compound & space group & case & functional & remark & result \\
\hline
SrMgSn & Pnma, orthorhombic & (001) surface, 17.5 Å thin film & HSE06 & doubtful: it includes the strain energy of another functional's geometry & surface energy γ 0.72 J m⁻² \\
Si$_{3}$C & Cmcm, orthorhombic & neutral O interstitial, supercell of 32 atoms, under carbon-rich conditions & LAK & doubtful: it includes the strain energy of another functional's geometry & energy of formation -3.03 eV \\
La$_{2}$PtSn$_{2}$ & C2/m, monoclinic & - & HSE06 & - & electronic DOS in a window of about ±0.2 eV centered on the Fermi energy 0.458 states/eV per atom \\
TiIr3 & P63/mmc & (10-11) surface, 9.6 Å film & HISS & - & electronic DOS in a window of about ±0.2 eV centered on the Fermi energy 0.413 states/eV per atom \\